Calculated properties

| crystal | symmetry | case | method | remark | result |
|---|---|---|---|---|---|
| V | Im-3m | coherent twin boundary with (112) as the twin plane, after sliding sideways from the ideal structure, under 2% tensile biaxial strain in the plane | r²SCAN | rough | expansion normal to the fault plane 0.03 Å |
| SiH3(NEt2) adsorbed on α-cristobalite SiO2(101) with 4.9 single silanols per nm² | - | coverage 0.61 per nm², intact | r2SCAN+rVV10 | - | shortest H-bond distance r(H···N), surface O-H donor 1.67 Å; maximum change in Si–N bond length upon adsorption 0.035 Å; maximum change in C–N bond length upon adsorption 0.021 Å; maximum change in Si–H bond length upon adsorption -0.011 Å |